DFT results

| Formula | Symmetry | Method | B_0 (AFQMC) [GPa] | Volume from auxiliary-field quantum Monte Carlo [Å3/atom] | ΔV/V (AFQMC − DFT) [%] |
|---|---|---|---|---|---|
| ZnSiN2 | P41212 | AFQMC on the volume (with the RPA's size correction) | 206 | 10.70 | 0.8 |